Simulation summary

## alpha-quartz silicon(IV) oxide (P3₂21), copper–sulfur complex (Cuᵢ–S_O), charge 0, spin 1/2, about C1 symmetry, nucleus: O with 2 Si at 1.62 Å, 3.21 Å from the atom with the most spin
HSE06 results
remark: this charge is never the stable one
N_p↑ − N_p↓ in the atom's PAW sphere: 0.002 electrons

## ferroelectric orthorhombic hafnium(IV) oxide, substitutional tantalum on the hafnium site (Ta_Hf), charge -1, spin 1, about C1 symmetry, nucleus: O with 3 Hf at 2.03 to 2.14 Å, 3.54 Å from the atom with the most spin
HSE06 results
remark: the electron may be partly the host's own
N_p↑ − N_p↓ in the atom's PAW sphere: 0.007 electrons

## argutite (germanium(IV) oxide), substitutional iron on the germanium site (Fe_Ge), charge +1, spin 3/2, about D2h symmetry, nucleus: O with 3 Ge at 1.87 to 1.90 Å, 3.44 Å from the atom with the most spin, mean of 4 alike
HSE06 results
N_p↑ − N_p↓ in the atom's PAW sphere: 0.007 electrons

## tetragonal strontium titanium trioxide (I4/mcm), substitutional cobalt on the titanium site (Co_Ti), charge -1, spin 2, about C1 symmetry, nucleus: O with 1 Co at 1.85 Å, 1 Ti at 2.05 Å and 3 Sr at 2.64 to 2.78 Å, 1.85 Å from the atom with the most spin
HSE06 results
remark: the ground state is unsure; some of the distortion may be the host's own
N_p↑ − N_p↓ in the atom's PAW sphere: 0.224 electrons

## monoclinic zirconium(IV) oxide (P2₁/c), yttrium–lanthanum complex (Y_Zr–La_Zr), charge -1, spin 1/2, about C1 symmetry, nucleus: O with 1 O at 2.14 Å, 3 Zr at 2.21 to 2.25 Å and 1 Y at 2.48 Å, 2.14 Å from the atom with the most spin
HSE06 results
remark: this charge is never the stable one
N_p↑ − N_p↓ in the atom's PAW sphere: 0.342 electrons

## ZrSiO4 (I41/amd), Y on Zr's site, charge +1, spin 1, about C1 symmetry, nucleus: O with 1 Si at 1.60 Å, 1 Zr at 2.17 Å and 1 Y at 2.34 Å, 3.15 Å from the atom with the most spin
HSE06 results
N_p↑ − N_p↓ in the atom's PAW sphere: 0.060 electrons

## cubic diamond (carbon), beryllium–beryllium complex (Be_C–Be_C), charge 0, spin 1, about C3v symmetry, nucleus: Be with 6 C at 1.60 to 2.04 Å and 1 Be at 1.86 Å, part of the defect, 3.12 Å from the atom with the most spin
HSE06 results
N_p↑ − N_p↓ in the atom's PAW sphere: 0.049 electrons

## h-boron nitride, magnesium–carbon complex (Mg_B–C_B), at the measured lattice, charge +1, spin 1/2, about C1 symmetry, nucleus: N with 2 B at 1.42 to 1.43 Å and 1 Mg at 1.97 Å, with the most spin
HSE06 results
N_p↑ − N_p↓ in the atom's PAW sphere: 0.399 electrons

## hafnium(IV) silicate (I4₁/amd), missing silicon atom (v_Si), charge +2, spin 2, about Cs symmetry, nucleus: O with 2 Hf at 2.08 to 2.13 Å and 1 O at 2.20 Å, with the most spin
HSE06 results
remark: a lower, rearranged state exists; the state is in doubt
N_p↑ − N_p↓ in the atom's PAW sphere: 0.701 electrons

## hexagonal lanthanum sesquioxide, strontium–nitrogen complex (Sr_La–N_O), charge +3, spin 1/2, on the O site with 4 La at a mean 2.39 Å, about C1 symmetry, nucleus: O with 1 N at 1.35 Å, 1 Sr at 2.45 Å and 3 La at 2.52 to 3.26 Å, 1.35 Å from the atom with the most spin, mean of 2 alike
HSE06 results
N_p↑ − N_p↓ in the atom's PAW sphere: 0.146 electrons

## alpha-gallium mononitride, vacancy–sulfur complex (v_Ga–S_N), charge -1, spin 1/2, about C1 symmetry, nucleus: N with 3 Ga at 1.93 to 1.94 Å, with the most spin
HSE06 results
N_p↑ − N_p↓ in the atom's PAW sphere: 0.548 electrons

## monoclinic gallium sesquioxide, silicon–beryllium complex (Si_Ga–Be_Ga), charge +1, spin 1/2, on the Ga site with 4 O at a mean 1.84 Å and the Ga site with 4 O at a mean 1.84 Å, about Cs symmetry, nucleus: O with 1 Be at 1.60 Å and 2 Ga at 1.83 to 1.93 Å, 2.7 Å from the atom with the most spin, mean of 2 alike
HSE06 results
N_p↑ − N_p↓ in the atom's PAW sphere: 0.018 electrons